Simulation summary

crystal	symmetry	method	remark	result
CaPN	P21/m, monoclinic	DFT (r2SCAN)	-	polycrystalline shear modulus in the Voigt-Reuss-Hill approximation 45.35 GPa; E_VRH 114.0 GPa; polycrystalline Poisson's ratio ν (Hill average) 0.258; longitudinal sound velocity vl (polycrystalline) 7.010 km s⁻¹; speed of sound (shear waves, polycrystal) 4.006 km s⁻¹; θD^el 518.9 K
BiTeS	C2/m	DFT-LDA	-	polycrystalline shear modulus in the Voigt-Reuss-Hill approximation 16.17 GPa; E_VRH 42.67 GPa; polycrystalline Poisson's ratio ν (Hill average) 0.320; longitudinal sound velocity vl (polycrystalline) 2.956 km s⁻¹; speed of sound (shear waves, polycrystal) 1.522 km s⁻¹; θD^el 164.7 K
Zn2HgO3	R-3m	DFT (PBEsol)	-	polycrystalline shear modulus in the Voigt-Reuss-Hill approximation 22.49 GPa; E_VRH 64.03 GPa; stiffness matrix element C11 180.0 GPa; stiffness matrix element C12 98.16 GPa; stiffness matrix element C13 100.0 GPa; stiffness matrix element C33 361.0 GPa
Ti4AuCu	P4/mmm, tetragonal	PET-OMat-S (machine-learned potential)	-	polycrystalline shear modulus in the Voigt-Reuss-Hill approximation 53.83 GPa; E_VRH 141.1 GPa; stiffness matrix element C11 189.9 GPa; stiffness matrix element C12 68.40 GPa; stiffness matrix element C13 108.7 GPa; stiffness matrix element C33 165.2 GPa
Sc2Au2CdCu	I4/mmm, tetragonal	PET-MAD-S 1.6 (machine-learned potential)	-	polycrystalline shear modulus in the Voigt-Reuss-Hill approximation 35.86 GPa; E_VRH 96.14 GPa; stiffness matrix element C11 181.8 GPa; stiffness matrix element C12 39.16 GPa; stiffness matrix element C13 72.33 GPa; stiffness matrix element C33 176.7 GPa
TaNb2W2V	Cmmm	PET-OMAD-S (machine-learned potential)	-	polycrystalline shear modulus in the Voigt-Reuss-Hill approximation 49.90 GPa; E_VRH 138.0 GPa; polycrystalline Poisson's ratio ν (Hill average) 0.383; longitudinal sound velocity vl (polycrystalline) 4.421 km s⁻¹; speed of sound (shear waves, polycrystal) 1.926 km s⁻¹; θD^el 256.1 K
LaMgNi2Ga2	P-3m1, trigonal	PET-OMat-S (machine-learned potential)	-	polycrystalline shear modulus in the Voigt-Reuss-Hill approximation 36.26 GPa; E_VRH 94.58 GPa; stiffness matrix element C11 146.7 GPa; stiffness matrix element C12 54.27 GPa; stiffness matrix element C13 52.10 GPa; stiffness matrix element C33 118.2 GPa
Ti3Zn2Si	P4/mmm, tetragonal	SevenNet-0 (machine-learned potential)	-	polycrystalline shear modulus in the Voigt-Reuss-Hill approximation 41.18 GPa; E_VRH 108.9 GPa; stiffness matrix element C11 144.2 GPa; stiffness matrix element C12 94.29 GPa; stiffness matrix element C13 69.00 GPa; stiffness matrix element C33 167.1 GPa
KSnAlF6	P1	PET-MAD-S 1.6+D3(BJ) (machine-learned potential)	doubtful	polycrystalline shear modulus in the Voigt-Reuss-Hill approximation 20.15 GPa; E_VRH 48.79 GPa; polycrystalline Poisson's ratio ν (Hill average) 0.211; longitudinal sound velocity vl (polycrystalline) 3.673 km s⁻¹; speed of sound (shear waves, polycrystal) 2.224 km s⁻¹; θD^el 307.1 K
BaMgAg2V2O8	P-3, trigonal	PET-OMAD-S (machine-learned potential)	-	polycrystalline shear modulus in the Voigt-Reuss-Hill approximation 30.93 GPa; E_VRH 83.29 GPa; stiffness matrix element C11 151.1 GPa; stiffness matrix element C12 86.42 GPa; stiffness matrix element C13 59.73 GPa; stiffness matrix element C33 115.9 GPa
Ir3WO8	Immm	MACE-MPA-0 (machine-learned potential)	-	polycrystalline shear modulus in the Voigt-Reuss-Hill approximation 80.38 GPa; E_VRH 218.4 GPa; maximum zone-centre vibrational frequency of the computational cell 659.5 cm⁻¹; polycrystalline Poisson's ratio ν (Hill average) 0.359; longitudinal sound velocity vl (polycrystalline) 5.815 km s⁻¹; speed of sound (shear waves, polycrystal) 2.730 km s⁻¹
Co2CuAl3	Cmmm, orthorhombic	PET-OMat-S (machine-learned potential)	-	polycrystalline shear modulus in the Voigt-Reuss-Hill approximation 54.26 GPa; E_VRH 145.4 GPa; polycrystalline Poisson's ratio ν (Hill average) 0.340; longitudinal sound velocity vl (polycrystalline) 6.117 km s⁻¹; speed of sound (shear waves, polycrystal) 3.013 km s⁻¹; θD^el 438.1 K
Sc3In2N5	C2/m, monoclinic	PET-MAD-S 1.6 (machine-learned potential)	-	polycrystalline shear modulus in the Voigt-Reuss-Hill approximation 122.8 GPa; E_VRH 305.2 GPa; polycrystalline Poisson's ratio ν (Hill average) 0.243; longitudinal sound velocity vl (polycrystalline) 7.697 km s⁻¹; speed of sound (shear waves, polycrystal) 4.484 km s⁻¹; θD^el 650.2 K
La2ScCu	P4mm, tetragonal	PET-OMat-S (machine-learned potential)	-	polycrystalline shear modulus in the Voigt-Reuss-Hill approximation 21.09 GPa; E_VRH 53.39 GPa; stiffness matrix element C11 70.05 GPa; stiffness matrix element C12 23.38 GPa; stiffness matrix element C13 28.05 GPa; stiffness matrix element C33 46.95 GPa
HfSi2C3	Imm2	SevenNet-0 (machine-learned potential)	-	polycrystalline shear modulus in the Voigt-Reuss-Hill approximation 71.04 GPa; E_VRH 190.6 GPa; polycrystalline Poisson's ratio ν (Hill average) 0.341; longitudinal sound velocity vl (polycrystalline) 6.881 km s⁻¹; speed of sound (shear waves, polycrystal) 3.378 km s⁻¹; θD^el 492.9 K
Ag2Al2TeSe3	C2	PET-MAD-S 1.6+D3(BJ) (machine-learned potential)	-	polycrystalline shear modulus in the Voigt-Reuss-Hill approximation 16.31 GPa; E_VRH 44.44 GPa; maximum zone-centre vibrational frequency of the computational cell 353.6 cm⁻¹; AgAlTe2–AgAlSe2 mixing energy (I-42d endmembers as reference) 9.292 meV/atom; polycrystalline Poisson's ratio ν (Hill average) 0.363; longitudinal sound velocity vl (polycrystalline) 3.834 km s⁻¹
Pt2Co4AlGa5	I4/mmm, tetragonal	SevenNet-l3i5 (machine-learned potential)	-	polycrystalline shear modulus in the Voigt-Reuss-Hill approximation 41.12 GPa; E_VRH 114.8 GPa; stiffness matrix element C11 247.5 GPa; stiffness matrix element C12 136.4 GPa; stiffness matrix element C13 169.5 GPa; stiffness matrix element C33 211.7 GPa
YInGe2O7	C2, monoclinic	MACE-MPA-0 (machine-learned potential)	-	polycrystalline shear modulus in the Voigt-Reuss-Hill approximation 43.14 GPa; E_VRH 115.6 GPa; maximum zone-centre vibrational frequency of the computational cell 833.8 cm⁻¹; polycrystalline Poisson's ratio ν (Hill average) 0.340; longitudinal sound velocity vl (polycrystalline) 5.956 km s⁻¹; speed of sound (shear waves, polycrystal) 2.935 km s⁻¹
KBaSb	F-43m	PET-OMat-S (machine-learned potential)	-	polycrystalline shear modulus in the Voigt-Reuss-Hill approximation 7.44 GPa; E_VRH 20.00 GPa; stiffness matrix element C11 34.19 GPa; stiffness matrix element C12 14.90 GPa; stiffness matrix element C44 6.25 GPa; polycrystalline Poisson's ratio ν (Hill average) 0.344
BaMgS2O8	P-3m1	MACE-MPA-0 (machine-learned potential)	-	polycrystalline shear modulus in the Voigt-Reuss-Hill approximation 29.25 GPa; E_VRH 74.65 GPa; stiffness matrix element C11 110.8 GPa; stiffness matrix element C12 54.02 GPa; stiffness matrix element C13 28.40 GPa; stiffness matrix element C33 75.37 GPa
Hg2MgSSe2	P3m1, trigonal	DFT (PBEsol)	-	polycrystalline shear modulus in the Voigt-Reuss-Hill approximation 14.19 GPa; E_VRH 39.02 GPa; stiffness matrix element C11 72.49 GPa; stiffness matrix element C12 45.83 GPa; stiffness matrix element C13 38.20 GPa; stiffness matrix element C33 79.54 GPa
Sr4TiSnO8	C2/m, monoclinic	rigid-ion Morse (force field)	doubtful	polycrystalline shear modulus in the Voigt-Reuss-Hill approximation 57.74 GPa; E_VRH 148.3 GPa; maximum zone-centre vibrational frequency of the computational cell 857.7 cm⁻¹; polycrystalline Poisson's ratio ν (Hill average) 0.284; longitudinal sound velocity vl (polycrystalline) 6.008 km s⁻¹; speed of sound (shear waves, polycrystal) 3.297 km s⁻¹
Hg4S3Te	Amm2, orthorhombic	Stillinger-Weber (force field)	-	polycrystalline shear modulus in the Voigt-Reuss-Hill approximation 20.26 GPa; E_VRH 54.67 GPa; polycrystalline Poisson's ratio ν (Hill average) 0.349; longitudinal sound velocity vl (polycrystalline) 3.327 km s⁻¹; speed of sound (shear waves, polycrystal) 1.602 km s⁻¹; θD^el 178.8 K
Ag5AuIn2	I4/mmm, tetragonal	PET-OMAD-S (machine-learned potential)	-	polycrystalline shear modulus in the Voigt-Reuss-Hill approximation 20.73 GPa; E_VRH 58.06 GPa; stiffness matrix element C11 140.1 GPa; stiffness matrix element C12 68.23 GPa; stiffness matrix element C13 86.59 GPa; stiffness matrix element C33 114.1 GPa